We ran SevenNet-l3i5 (machine-learned potential) on triclinic CsLiCdO₂ [P-1] and found that its shear modulus (VRH average) is 16.65 GPa, its Young's modulus (Voigt–Reuss–Hill average) is 43.74 GPa, its isotropic Poisson ratio (VRH) is 0.313, its longitudinal wave velocity of the polycrystalline aggregate is 3.458 km/s, its polycrystalline shear wave velocity is 1.804 km/s and its Debye temperature from elastic constants is 227.4 K.
When rhombohedral RbAu₃Si [R3m] is calculated with r2SCAN, the shear modulus (VRH average) is 21.20 GPa, the Young's modulus (Voigt–Reuss–Hill average) is 57.44 GPa, the elastic stiffness constant C11 is 123.2 GPa, the elastic stiffness constant C12 is 63.77 GPa and the elastic stiffness constant C13 is 46.50 GPa.